First-principles data

crystal  space group  system  functional  remark  result
rhombohedral TiHf3C3N  R3m  +0.5% biaxial strain in the (0001) plane  MACE-MPA-0 (machine-learned potential)  -  cell volume per atom 11.9 Å3/atom
monoclinic AgAu7O4  P2/m  -  DFT-PBE  -  calculated direct band gap 0.758 eV
La2ScAlO6  P4/mmm  -  PET-OMat-S (machine-learned potential)  -  cell volume per atom 12.3 Å3/atom
Mg3CdO4  Pm-3m  -  DFT-PBE  -  effective mass of electrons 0.25 m₀
Si3C2Ge  Cm  -  GFN1-xTB (tight binding)  -  cell volume per atom 15.1 Å3/atom
PbTi2SnO6  P4/mmm  -  MACE-MPA-0 (machine-learned potential)  -  modulus of rigidity (Hill average) 86.24 GPa; isotropic Young's modulus in the Voigt–Reuss–Hill (VRH) scheme 223.3 GPa; C11 292.2 GPa; C12 125.5 GPa; C13 126.0 GPa; C33 293.1 GPa
rhombohedral ordered AlP0.5Sb0.5  R-3m  -  DFT (r2SCAN)  -  electronic DOS g(E_F) 0.331 states/eV per atom
trigonal ZrMoN2  P-3m1  -  DFT-PBE  -  mean carrier speed at the Fermi energy 3.339 10⁵ m/s
hexagonal NaNbS2  P63/mmc  -  revPBE  -  calculated direct band gap 1.359 eV
tetragonal Ba2InTaO6  P4/mmm  -  r2SCAN+rVV10  -  cell volume per atom 14.3 Å3/atom
monoclinic Si5C3  Pm  +1% uniaxial strain along [100]  rSCAN  -  D(E) averaged from about 0.2 eV below to about 0.2 eV above E_F 0.124 states/eV per atom
YScAlN3  Imm2  at 4 GPa  DFT-PBEsol  doubtful  effective mass of electrons 0.27 m₀
trigonal Hg6SeS2Te3  P31m  -2.25% biaxial strain in the (10-10) plane, other dimensions held  DFT-PBEsol  -  ⟨d_NN⟩ 2.595 Å; shortest Te–X distance (X in the first shell) 2.731 Å; longest Te–X distance (X = first-shell neighbor) 2.780 Å
Al2PAs  P-4m2  -  r2SCAN+D3(BJ)  -  formation energy -0.66 eV per atom
rhombohedral ordered Sn0.3Ge0.7  R3m  -  DFT (LDA)  doubtful: it includes the strain energy of another functional's geometry  formation energy 0.10 eV per atom
tetragonal MoO2Se  P4/mmm  at 10 GPa  revTPSS  doubtful  D(E) averaged from about 0.2 eV below to about 0.2 eV above E_F 0.151 states/eV per atom; mean carrier speed at the Fermi energy 4.853 10⁵ m/s
orthorhombic Sc2Sb2SeSTe4  Imm2  -  PET-OMat-S (machine-learned potential)  -  cell volume per atom 28.9 Å3/atom
orthorhombic ThVB4  Cmmm  -  DFT (r2SCAN)  -  D(E) averaged from about 0.4 eV below to about 0.4 eV above E_F 0.248 states/eV per atom
orthorhombic CdPbZr2S6  Pmm2  -  PET-MAD-S 1.6 (machine-learned potential)  -  formation energy -1.17 eV per atom
monoclinic Cs5RbCl6  P2/m  -  PET-MAD-S 1.6 (machine-learned potential)  -  modulus of rigidity (Hill average) 12.60 GPa; isotropic Young's modulus in the Voigt–Reuss–Hill (VRH) scheme 30.71 GPa
tetragonal SrCaTa2O6  P4/mmm  -  SevenNet-l3i5 (machine-learned potential)  -  cell volume per atom 13.2 Å3/atom
rhombohedral HfZr2TiO8  R-3m  -  DFT-PBEsol  -  effective mass of electrons 2.10 m₀
Sb2STe2  R3m  -0.5% biaxial strain in the (0001) plane  PET-MAD-S 1.6+D3(BJ) (machine-learned potential)  without LO-TO splitting  top zone-centre optical mode 237 cm-1
monoclinic Sr2ZrRuO6  C2/m  +1.5% uniaxial strain along [100], other dimensions held  DFT-PBEsol  -  magnetic moment per atom 0.20 μB/atom